First-principles data

| crystal | symmetry | method | remark | formation energy referenced to the P-3m1 phases of BaSr2Ti3O9 and BaSr2Sn3O9 [meV/atom] |
|---|---|---|---|---|
| BaSr2Ti2SnO9 | P3m1, trigonal | rigid-ion Morse (force field) | doubtful: the cell and its end members may not have kept one structure | -1.727 |